First-principles data

Compound; Space group; System; Theory; E_surf [J/m²]
niobium iron antimonide half-Heusler(110) surface; -; top layer NbFeSb, then NbFeSb; DFT (r2SCAN); 2.12
La5Ge6; Cmmm; (110) surface, ending in Ge over La, Ge and La; DFT (r2SCAN); 0.79